Na<sub>4</sub>W<sub>5</sub>S<sub>20</sub> [P1] by r²SCAN+rVV10 -> compression modulus 28 GPa